When orthorhombic TlCuPaTe3 in Cmcm is calculated with r²SCAN+rVV10, the DOS effective mass m_d* of the conduction band is 7.8 m₀, the effective density of states for electrons at T = 300 K is 5.5e+20 per cm³, the CB1–CB2 separation within the CBM spin channel is 0.00 eV, the hole density-of-states effective mass is 25 m₀, the effective DOS N_v (T = 300 K) is 3.2e+21 per cm³ and the separation of the two highest valence bands in the VBM spin channel is 0.00 eV.